According to DFT (r2SCAN), Ru5Hf4Sc (#123) has an unscreened plasma frequency of 4.53 eV, an rms Fermi velocity ⟨v_F²⟩^(1/2) of 7.62 ×10⁵ m/s, a ρ·λ of 19.1 ×10⁻¹⁶ Ω m², a lowest free-carrier plasma energy of 4.09 eV, a max. plasma freq. of 4.73 eV and a product of bulk resistivity and mean free path (ρ_0λ) along the optimal axis of 17.4 ×10⁻¹⁶ Ω m².
At the DFT (r2SCAN) level, Sn2Rh4Sc (#166) shows a ⟨q_Bader⟩(Sc) of 1.58 e, a ⟨q_Bader⟩(Rh) of -0.70 e and a ⟨q_Bader⟩(Sn) of 0.61 e.
At the r2SCAN shifted to the HSE06 gap level, TaLi4NaO5 (#12) shows a refractive index n along [010] at λ = 589 nm of 1.83, a n(589 nm) at 29° from c of 1.84 and a n (λ = 589 nm, E at 48° to a) of 1.86.
According to DFT (r2SCAN), Cs2PCl7 (#225) has an E_g (r2SCAN, no SOC) of 1.29 eV.